First-principles data

Within GGA-PBEsol, the ledge along [011] on the (100) surface terminated by the Al layer of nickel monoaluminide (Pm-3m) (unreconstructed, one layer high, from the vicinal (3 -1 1) surface with terraces 6.1 Å wide, second lowest-energy edge termination in PBEsol at midway chemical potentials, whose least coordinated atom is Al with 6 neighbours, stoichiometric) (remark: rough, as it depends on the slab's thickness; such dipoles came out smaller than the few measured ones) is found to have an electric dipole moment of one repeat length of step (positive for work function change ΔΦ < 0) of 0.056 D.